DFT results

compound; space group; case; functional; remark; mean electron mass [electron masses]
Al₅GaP₆; Cm, #8; -2.4% uniaxial strain parallel to [010]; DFT (LDA); -; 0.33
CsMgF3; Pm-3m; +3% uniaxial strain along [111], other dimensions held; DFT (PBEsol); -; 0.43
CuTe₂Cl; P2₁/c, #14; -; PBE+D3(BJ); -; 0.59
PbAl2HfO6; P4/mmm; -; DFT (PBE); -; 0.50
GaAl4P5; R3m; +3% biaxial strain in the (0001) plane; DFT (r2SCAN); -; 0.34
delafossite TaAgN₂; R3̄m, #166; +1% equibiaxial strain in (112̄0), other strain components zero; DFT (r2SCAN); doubtful; 0.37
W₃S₅Se; -; 2D slab; DFT (r2SCAN); -; 0.31
Ga₂AlIn₃N₆; P31m, #157; -1.5% uniaxial strain parallel to [0001]; DFT (PBEsol); -; 0.10